First-principles data

[HSE06-D3//r2SCAN+rVV10] AlHMe2 adsorbed on bare Ge(100), with buckled dimers (p(2×2)), coverage 0.78 per nm², reacted: split into AlC2H6 (on Ge) and H (on Ge), 1 Al-H bond opened (remark: the same calculation in r2SCAN+rVV10 missed its lab check; counts from the monomer, though the vapour can be largely dimers; other products may be lower): E_ads for reactive adsorption from the gas phase (negative if exothermic) = -2.08 eV
[RPBE-D3//r2SCAN+rVV10] adsorbed SiHCl3 on a hydroxylated wurtzite ZnO(10-10) slab with 3.0 terminal OH, 3.0 bridging OH and 3.0 H2O per square nanometre, coverage 0.75 per nm², reacted: split into SiOH2Cl2 (with OH from the surface, unbound) and Cl (on Zn), 1 Si-Cl bond opened (remark: not checked against measurements; other products may be lower): E_ads for reactive adsorption from the gas phase (negative if exothermic) = -1.43 eV
[RPBE-D3//r2SCAN+rVV10] CF2 adsorbed on bare α-Al2O3(0001), coverage 0.73 per nm², reacted: split into CF (on Al and O) and F (on Al), 1 C-F bond opened (remark: not checked against measurements; other products may be lower): E_ads for reactive adsorption from the gas phase (negative if exothermic) = -2.48 eV
[RPBE-D3//r2SCAN+rVV10] NH2 adsorption complex on OH-covered amorphous HfO2, with 6.7 OH groups/nm², coverage 0.84 per nm², reacted: NH3 (with H from the surface, on Hf) (remark: not checked against measurements; one small patch, and a learned potential made the glass; other products may be lower): E_ads for reactive adsorption from the gas phase (negative if exothermic) = -1.18 eV